scalar-relativistic r2SCAN run on isolated neutral Li–Cr atom pair, most stable electronic state found finished: highest occupied orbital energy (0.7 Å apart) = -4.60 eV, highest occupied orbital energy (0.8 Å apart) = -4.80 eV, highest occupied orbital energy (0.9 Å apart) = -4.67 eV, highest occupied orbital energy (1 Å apart) = -4.50 eV, highest occupied orbital energy (1.1 Å apart) = -4.36 eV, highest occupied orbital energy (1.2 Å apart) = -4.30 eV
scalar-relativistic r2SCAN run on an isolated pair of neutral P and Rh atoms, lowest electronic state found finished: highest occupied orbital energy (0.5 Å apart) = -5.23 eV, highest occupied orbital energy (0.6 Å apart) = -5.82 eV, highest occupied orbital energy (0.7 Å apart) = -5.69 eV, highest occupied orbital energy (0.8 Å apart) = -5.05 eV, highest occupied orbital energy (0.9 Å apart) = -4.72 eV, highest occupied orbital energy (1 Å apart) = -4.28 eV